First-principles data

1. amorphous Ga-Zn-O with Ga:Zn = 2:1, Ga atom (neighbours O at 1.85, 1.92, 1.93, 1.93 and 2.07 Å; nearest metal Ga at 2.88 Å; 2.37 Å from the defect) at interstitial H (charge +1; as a hydroxyl; nearest metals Zn at 2.4 Å, Ga at 2.4 Å, Ga at 2.5 Å, Zn at 2.6 Å and Ga at 2.7 Å): LAK on r²SCAN geometries (remark: such values missed their lab check; a learned potential made the glass) ⁷¹Ga quadrupolar coupling constant C_Q -10.4 MHz, quadrupolar asymmetry parameter ηQ 0.81
2. amorphous Ga-Zn-O with Ga:Zn = 5:1, Ga atom (bonded to 4 O; 2.73 Å from the defect) at interstitial H (charge -1; as a hydroxyl; nearest metals Ga at 2.4 Å, Zn at 2.5 Å, Zn at 2.5 Å, Ga at 2.6 Å and Ga at 2.7 Å): HSE06 on r²SCAN geometries (remark: such values missed their lab check; a learned potential made the glass; metals trap two of the electrons; includes a lasting rearrangement of the glass) ⁷¹Ga quadrupolar coupling constant C_Q 15.0 MHz
3. amorphous Ga-Zn-O with Ga:Zn = 1:2, Ga atom (bonded to 4 O; 2.94 Å from the defect) at interstitial H (charge +1; as a hydroxyl; nearest metals Zn at 2.3 Å, Zn at 2.5 Å, Ga at 2.6 Å, Zn at 2.8 Å and Ga at 2.9 Å): LAK on r²SCAN geometries (remark: such values missed their lab check; a learned potential made the glass; includes a lasting rearrangement of the glass; the sign means little, as η is near 1) ⁷¹Ga quadrupolar coupling constant C_Q -9.3 MHz
4. a-InGaZnO (In:Ga:Zn = 2:3:1), Ga atom (bonded to 4 O; 2.99 Å from the defect) at an O vacancy holding one H (charge -1; as H on metal; the missing O was bonded to 3 In; nearest metals In at 1.8 Å, In at 2.3 Å, In at 2.5 Å, Zn at 2.9 Å and Ga at 3.0 Å): LAK on r²SCAN geometries (remark: such values missed their lab check; a learned potential made the glass; metals trap two of the electrons, and in HSE06 such forms are almost never as stable as charge +1) ⁷¹Ga quadrupolar coupling constant C_Q 17.7 MHz
5. amorphous In-Ga oxide (In:Ga = 1:2), Ga atom (bonded to 5 O; 3.77 Å from the defect) at an O vacancy with one H 3.6 Å away (charge -1; as H on metal; the missing O was bonded to 1 In and 2 Ga; the metals nearest to the vacant site are In at 1.5 Å, Ga at 1.7 Å, In at 2.5 Å, Ga at 3.0 Å and Ga at 3.3 Å): LAK on r²SCAN geometries (remark: such values missed their lab check; a learned potential made the glass; metals trap two of the electrons, and in HSE06 such forms are almost never as stable as charge +1) ⁷¹Ga quadrupolar coupling constant C_Q -23.4 MHz
6. amorphous In-Ga oxide (In:Ga = 1:5), Ga atom (bonded to 4 O; 3.76 Å from the defect) at an O vacancy holding one H (charge +1; as H on metal; the missing O was bonded to 1 In and 2 Ga; nearest metals Ga at 1.7 Å, Ga at 1.8 Å, In at 2.6 Å, Ga at 3.3 Å and In at 3.7 Å): LAK on r²SCAN geometries (remark: such values missed their lab check; a learned potential made the glass) ⁷¹Ga quadrupolar coupling constant C_Q 15.9 MHz
7. amorphous In-Ga-O with In:Ga = 1:1, Ga atom (bonded to 5 O at 1.86 to 2.08 Å) (the lower in coupling of 2 such), pristine, quenched model 6: LAK on r²SCAN geometries (remark: such values missed their lab check; a learned potential made the glass) ⁷¹Ga quadrupolar coupling constant C_Q -11.7 MHz
8. a-InGaZnO (In:Ga:Zn = 1:4:1), Ga atom (bonded to 5 O; 3.23 Å from the defect) at an O vacancy (charge +2; the missing O was bonded to 1 In, 1 Ga and 1 Zn; nearest metals Ga at 2.4 Å, Zn at 2.6 Å, In at 2.6 Å, Ga at 2.8 Å and Ga at 2.9 Å): HSE06 on r²SCAN geometries (remark: such values missed their lab check; a learned potential made the glass) ⁷¹Ga quadrupolar coupling constant C_Q 12.8 MHz
9. a-InGaZnO4 model prepared by cooling at 3 K/ps, Ga atom (bonded to 5 O; 3.64 Å from the defect) at interstitial H (charge +1; as a hydroxyl; nearest metals Ga at 2.4 Å, Zn at 2.5 Å, In at 2.9 Å, Zn at 3.0 Å and Ga at 3.3 Å): LAK on r²SCAN geometries (remark: such values missed their lab check; a learned potential made the glass; the sign means little, as η is near 1) ⁷¹Ga quadrupolar coupling constant C_Q -17.0 MHz
10. amorphous In-Ga-O with In:Ga = 2:1, Ga atom (bonded to 4 O; 2.92 Å from the defect) at an O vacancy holding one H (charge -1; as H on metal; the missing O was bonded to 2 In and 2 Ga; nearest metals In at 1.9 Å, Ga at 1.9 Å, Ga at 2.1 Å, In at 2.6 Å and Ga at 3.5 Å): r²SCAN (remark: such values missed their lab check; a learned potential made the glass; metals trap two of the electrons, and in HSE06 such forms are almost never as stable as charge +1) ⁷¹Ga quadrupolar coupling constant C_Q 21.2 MHz, quadrupolar asymmetry parameter ηQ 0.40
11. amorphous Ga2O3, Ga atom (bonded to 5 O; 3.43 Å from the defect) at interstitial H (charge -1; as H on metal; nearest metals Ga at 1.6 Å, Ga at 1.8 Å, Ga at 2.8 Å, Ga at 2.9 Å and Ga at 3.0 Å): LAK on r²SCAN geometries (remark: such values missed their lab check; a learned potential made the glass; usually not the lowest form at this charge) ⁷¹Ga quadrupolar coupling constant C_Q -15.5 MHz
12. amorphous Ga-Zn oxide (Ga:Zn = 1:1), Ga atom (bonded to 5 O at 1.81 to 2.03 Å), defect-free, quenched sample 3: LAK on r²SCAN geometries (remark: such values missed their lab check; a learned potential made the glass) ⁷¹Ga quadrupolar coupling constant C_Q -17.9 MHz